* dried amorphous SiO2, with strained, exposed Si and 1.4 free OH per nm², C atom (bonded to 2 H and 2 C) of intact adsorbed (2,4-dimethylpentadienyl)(ethylcyclopentadienyl)ruthenium, coverage 0.69 per nm²: r2SCAN ΔSCF on r2SCAN+rVV10 geometries (remark: its lab check passed, but had no case like this; one small patch, and a learned potential made the glass; the surface is metastable, as it has a lower form) core-level C 1s binding energy (from the vacuum level of the adsorbate-free surface, calibrated to one measured line) 292.24 eV